formula, space group, system, theory, remark, mean electron mass [m_e]
orthorhombic GaAlSe3, "Cmc2_1, #36", under biaxial strain of +1.2% in the (010) plane, rev-vdW-DF2, -, 0.13
tetragonal Pb2B2SiO7, "P-42_1m, #113", at the lattice parameters of Ca2B2SiO7, r2SCAN, -, 0.36
rhombohedral HgGaSbSe, "R3m, #160", -, HSE06, doubtful: the gap is so narrow that the bands may be inverted, 0.03
monoclinic Y2C3N6, "C2/m, #12", under biaxial strain of -2.4% in the (001) plane, r2SCAN, -, 0.79
PbB2O4, Cccm, -, r2SCAN, doubtful, 1.00
double perovskite strontium aluminum tantalate, "Fm-3m, #225", "ε_biax = +1.5% in the (110) plane, all other strains zero", r2SCAN, -, 0.89
C8H8I4, P21/c, "+3% uniaxial strain along [010], other dimensions held", HSE06+D3(BJ), -, 1.75
rhombohedral MgZnSe2, "R3m, #160", under biaxial strain of +1.6% in the (10-10) plane, HSE06, -, 0.16